Calculated properties

* a-InGaZnO4 terminated by OH at an areal density of 6.9 nm⁻², band of the bend of NH bonded to C and Si (mixed with the antisymmetric deformation of CH3 bonded to C; the higher in wavenumber of 2 such; one mode per cell) at the reacting site before the step O-SiH2(NHtBu)* + H2O → O-SiH2(OH)* + tBuNH2 (earlier: SiH2(NHtBu)2 binds at O-H and loses NHtBu as tBuNH2), 1.2 nm² per periodic cell: rev-vdW-DF2 (remark: not checked against measurements; one small patch, and a learned potential made the glass) out-of-plane IR intensity per cell 0.2 km/mol
* single Mn atom adsorbed on monolayer MoS2, before reaction with the surface: rev-vdW-DF2 (remark: the same calculation in r2SCAN+rVV10 missed its lab check) −E_ads, relative to the free atom (positive for stable adsorption) 1.15 eV
* ferroelectric orthorhombic Hf0.5Zr0.5O2 (space group Pca21) with 1.56% of the anion sites occupied by Se, zero pressure, one Hf16Zr16O63Se SQS: r2SCAN+rVV10 ECN of Hf 6.7, mean bond distance of Hf to its bonded neighbours 2.137 Å, ECN of Zr 6.6, mean bond distance of Zr to its bonded neighbours 2.149 Å, ECN of O 3.4, mean bond distance of O to its bonded neighbours 2.141 Å
* reaction 5 MoO2Cl2(g) + 11/2 SiH3CH3(g) → Mo5Si3(s) + 5/2 SiCl4(g) + 11/2 CO(g) + 33/2 H2(g) + 9/4 O2(g): CCSD(T) with measured sublimation enthalpies and rev-vdW-DF2's formation energy of the solid 298 K reaction enthalpy 6.82 eV